First-principles data

Compound  Symmetry  Case  Functional  Bond length Cl-O (at the defect) [Å]  Net spin moment [μB]
monoclinic ZrO2  P21/c  Cl on O's site next to a vacancy of Zr, charge -1, at a 3-fold site of O, C1 symmetry  r²SCAN  1.668  0